Simulation summary

Within GGA-PBE, Ba2BiS6Sb (C2/m, No. 12) (under uniaxial strain of +1.5% in the [100] direction) is found to have a lattice parameter a of 12.68 Å, a unit-cell parameter b of 7.200 Å, a lattice parameter c of 7.456 Å, a density of 4.765 g/cm3, a mean nearest-neighbor separation of 2.690 Å and a minimum distance from Bi to its nearest neighbors of 2.767 Å.

Within GGA-PBE, AlGaN2 (Pmn2_1, No. 31) (under uniaxial strain of -1.2% in the [100] direction) is found to have a directionally averaged hole effective mass (harmonic mean) of 0.599 m₀, an energy relative to the unstrained structure of 1.575 meV per atom and a stress along the uniaxial loading direction (positive for tension) of -3.677 GPa.

Within PET-MAD-S 1.6 (machine-learned potential), AlN3ScY (C2/m, No. 12) is found to have a cell volume per atom of 11.6 Å3/atom.

Within GGA-PBE, N2ScY (C2/m, No. 12) is found to have a formation energy of -1.77 eV atom⁻¹.

Within DFT-LDA, Ni2In-type GaMnPt (antiferromagnetic order between adjacent (0001) planes) is found to have a DOS near EF (about ±0.4 eV) of 0.610 states/eV per atom and a highest spin magnetic moment among all atomic sites of 3.489 Bohr magnetons.

NbO4V (P-4m2, No. 115) was studied in SCAN, where its DOS near EF (about ±0.2 eV) equals 0.049 states/eV per atom, its spin polarization around the Fermi energy equals 69.67 % and its highest spin magnetic moment among all atomic sites equals 1.812 Bohr magnetons.

Al2BaO6Sn (R32, No. 155) was studied in rigid-ion Morse (force field), where its lowest q = 0 optical phonon frequency ν_opt (minus sign if imaginary) equals -174.3 cm⁻¹.

Al4AsP3 (R3m, No. 160) was studied in r2SCAN+D4, where its directionally averaged hole effective mass (harmonic mean) equals 0.420 m₀.

ScBi2FeO6 (R3) (+1.5% biaxial strain in the (0001) plane) was studied in HSE (remark: not the ground state), where its highest spin magnetic moment among all atomic sites equals 3.991 Bohr magnetons.

Within GGA-PBEsol, 4H-ZnS (P63mc) (started as P63mc (form 1)) is found to have a formation energy of -0.82 eV atom⁻¹. In experiments on ZnS (zincblende, F-43m), the formation enthalpy is -206 kJ/mol (298.15 K).

zirconium germanate (P-4m2, No. 115) was studied in GGA-PBE (remark: doubtful), where its ⟨ε∞⟩ equals 6.136 and its zero-frequency electronic refractive index (directional average) equals 2.477.

CGe7Si6Sn2 (P3m1, No. 156) was studied in GGA-PBEsol, where its DOS near EF (about ±0.4 eV) equals 0.142 states/eV per atom.